Calculated properties

- Mo12Ir2PtAl (Pmm2), neutral Ir-on-Mo antisite (next to 3 Ir, 10 Mo and 1 Pt), 32-atom cell: HSE06 density of electronic states g(E) within roughly 0.4 eV on either side of the Fermi level 0.647 states/eV per atom
- NiMoTi2 (P4/mmm): r2SCAN cell volume per atom 15 Å^3/atom
- Cs2PtCl2Br2 (Pmm2): PBEsol (remark: doubtful) harmonic mean of the directional hole effective masses 4.089 mₑ
- Mg12PSe11 (R3m): PBEsol largest atomic spin magnetic moment 0.415 μ_B
- ZrAuInTe3 (P2_1/m), (010) facet, 8.1-Å-thick slab: PBEsol E_vac − E_VBM 5.0 eV
- AuCuCs2Cl2Br4 (I4/mmm): HSEsol calculated bandgap 1.4 eV
- WPt2Ge3 (Pmc21): r2SCAN density of electronic states g(E) within roughly 0.4 eV on either side of the Fermi level 0.217 states/eV per atom
- Zn2PdAgTi8 (I4/mmm): optB88-vdW (remark: doubtful: it includes the strain energy of another functional's geometry) formation enthalpy -0.2 eV/atom
- Co5Mo (P-62m), (10-10) facet, 7.5-Å-thick slab: HSE06 work function Φ 4.6 eV
- Ag2PtY3 (P4/mmm): r2SCAN cell parameter a 3.567 Å, c 10.79 Å, crystallographic density Dx 8.193 g/cc, mean nearest-neighbour (NN) spacing 3.069 Å, mean nearest-neighbour (NN) distance of platinum for a coordination number of 8 3.024 Å
- BaSrCo4O6 (C2/m): LDA (remark: doubtful: it includes the strain energy of another functional's geometry) mixing energy relative to SrCo2O3 and BaCo2O3 in the Cmmm structure 16.18 meV per atom
- Mo2WTa2 (Fmm2), (010) facet, 9.1-Å-thick slab: LDA (remark: doubtful: it includes the strain energy of another functional's geometry) γ_surf 3.1 J/m²